Calculated properties

With GGA-PBEsol, we obtain for 6-atom Cu cluster on H-passivated Si(111) with one H per surface Si atom (putative global minimum, unreacted with the surface) (remark: the same calculation in r2SCAN+rVV10 missed its lab check; a larger cell may hold a lower, longer shape; rests on an intact structure that is metastable against reacting with the surface) a ΔE per atom relative to bulk metal of 1.22 eV, an average binding energy per atom of the supported cluster, free-atom reference (positive = bound) of 2.86 eV, a fragmentation energy, N → 4 + 2 atoms, both fragments adsorbed of 2.02 eV and a fragmentation energy, N → 3 + 3 atoms, both fragments adsorbed of 2.18 eV. With RPBE, we obtain for F at the Σ11 (332)[1-10] symmetric tilt grain boundary in bcc Mo (1.07 solute atoms per nm²) (remark: the same calculation in r2SCAN missed its lab check) a ΔE_seg of the lowest-energy segregation site vs. the most stable bulk Mo site (negative = favourable) of -2.09 eV. With HSE, we obtain for B in an interstitial position in 4H-SiC (lowest formation energy configuration for each q) (remark: not checked against measurements) a (3+/2+) CTL above the VBM of 1.01 eV, a pressure dependence of the (+3/+2) level above EV, d(ET − EV)/dP of 7 meV/GPa and a shift per unit pressure of the (+3/+2) trap depth measured from the conduction band edge, EC − ET of -5 meV/GPa. With r²SCAN, we obtain for an O atom (bonded to 1 In, 1 Ga and 2 Zn; 3.76 Å from the defect) at an O vacancy holding two H (charge +2; as one H on metal and a hydroxyl; the missing O was bonded to 1 In and 3 Zn; nearest metals Zn at 1.7 Å, Zn at 2.2 Å, Zn at 2.2 Å, In at 2.5 Å and Zn at 3.0 Å) in amorphous In-Ga-Zn-O (In:Ga:Zn = 2:1:3) (remark: such values missed their lab check; a learned potential made the glass) an oxygen-17 quadrupolar coupling C_Q of 1.84 MHz and a quadrupolar asymmetry parameter ηQ of 0.56. Calculations on the palladium–mercury neutral-atom pair in isolation (most stable electronic state found within the spin-unrestricted approach) with scalar-relativistic r2SCAN yield a N↑ − N↓ at 1.1 Å separation of 4, a N↑ − N↓ at 1.3 Å separation of 0.00, a N↑ − N↓ at 1.4 Å separation of 0.00, a N↑ − N↓ at 1.5 Å separation of 0.00, a N↑ − N↓ at 1.6 Å separation of 0.00 and a N↑ − N↓ at 1.8 Å separation of 0.00. With ωB97M-V/SMD//B3LYP-D4, we obtain for aqueous-phase Si–Si bond scission in the Si(SiH3)2(OH)-SiH3 cluster model of Si through acid hydrolysis by H3O⁺ (with 3 extra water molecules treated explicitly, 1 mol L⁻¹ etchant, direct pathway involving no adduct) (remark: this method missed its lab check; probably too high, as the hydronium must stay beside the bond) an electronic energy of the entrance-channel complex relative to the separated-reactant asymptote of -33.6 kJ/mol, an electronic energy of the transition state relative to the separated reactants (Si-O forms, Si-Si breaks and 3 H transfers) of 92.7 kJ/mol and an Eel(product complex) − Eel(separated reactants) of -104.3 kJ/mol. Calculations on an O atom (bonded to 2 In, 1 Ga and 1 Zn; 2.47 Å from the defect) at an O vacancy holding one H (charge -1; as H on metal; the missing O was bonded to 2 In and 1 Ga; nearest metals Ga at 2.1 Å, Ga at 2.3 Å, In at 2.6 Å, In at 2.8 Å and In at 3.5 Å) in InGaZnO4 (amorphous) with LAK on r2SCAN geometries (remark: such values missed their lab check; a learned potential made the glass; it may ionize in a larger cell; metals trap two of the electrons, and in HSE06 such forms are almost never as stable as charge +1) yield an oxygen-17 quadrupolar coupling C_Q of 2.71 MHz. With ωB97X-D3(BJ), we obtain for gaseous NiF⁺ (triplet, cation of: nickel monofluoride) a nickel–fluorine distance of 1.678 angstrom. With GGA-PBEsol, we obtain for perovskite-phase CaTiO3 with Zr occupying 4 of the Ti sites in 8 formula units (single quasirandom atomic arrangement, relaxed to σij = 0) (remark: not checked against measurements) an E − 0.5 E(perovskite CaTiO3) − 0.5 E(perovskite CaZrO3) of 81.5 meV per formula unit. With r²SCAN, we obtain for an In atom (bonded to 5 O; to 6 O without the defect; 2.93 Å from the defect) at interstitial H (charge -1; as H on metal; nearest metals Ga at 1.5 Å, Ga at 2.1 Å, In at 2.8 Å, Ga at 2.8 Å and In at 2.9 Å) in amorphous InGaO_x (In/Ga = 1/2) (remark: not checked against measurements; a learned potential made the glass; usually not the lowest form at this charge; without the cell's charged background, about 0.2 eV higher per unit of positive charge; with the core hole its sign may differ) an initial-state In 1s core-level binding energy shift relative to the In average in the defect-free film of 0.29 eV and an initial-state ΔBE(In 1s) vs. the same atom without the defect of -0.07 eV. Calculations on the Ruddlesden-Popper phase Ca4Hf3O10 (stress-free, space group P21/c, the ideal Ruddlesden-Popper cell's axes a ≤ b, single domain at 0 K and fixed strain) with r2SCAN+rVV10 with PBEsol's Born charges and ε∞ (remark: the Ruddlesden-Popper cell can't hold tilts that may lower it) yield a static κ along the a axis of 21.7, a static κ along the b axis of 21.7 and a static εr along c of 19.9. With PBE0-D3(BJ)/SMD//B3LYP-D4, we obtain for the hydrolytic cleavage of the Si-Si bond of Si(SiH3)2(OH)-SiH3 in liquid water (cluster model for Si) (no further explicit waters, etchant at 1 mol/L, direct path with no adduct) (remark: this method missed its lab check) a Gibbs energy of the transition state relative to the separated reactants (Si-O forms, Si-Si breaks and H transfer, 25 °C) of 149.6 kJ/mol and a ΔG(separated reactants → product complex) at 25 °C of -50.3 kJ/mol.